B2PAs (space group I-42d), -1.5% uniaxial strain along [110] by HSE06 -> theoretical energy gap 1.79 eV
zinc-blende AlP (space group F-43m), -3% biaxial strain in the (111) plane by r2SCAN -> theoretical energy gap 1.62 eV [measured: unstrained AlP (F-43m): band gap = 2.43 eV]
VAu (space group P21/m) by HSE12+SOC -> theoretical energy gap 0.00 eV
MoPt2-type WPt2, at 4 GPa by HISS -> theoretical energy gap 0.00 eV